1. Hf2SnGeO8 (Pmmm): DFT (PBEsol) calculated widest gap in the density of states around E_F 1.593 eV, calculated HOMO-LUMO gap 1.593 eV
2. NaMg2AlS4 (I-42m): HSE06 hybrid DFT calculated widest gap in the density of states around E_F 4.493 eV, calculated HOMO-LUMO gap 4.493 eV
3. Ag3NO3Se (R3c): HSEsol calculated widest gap in the density of states around E_F 1.984 eV, calculated HOMO-LUMO gap 1.984 eV
4. In6Al2P5As3 (P1), N_P (site 3 of 5), 1 out of 10: r2SCAN+D3(BJ)-ATM calculated widest gap in the density of states around E_F 0.609 eV, calculated HOMO-LUMO gap 0.609 eV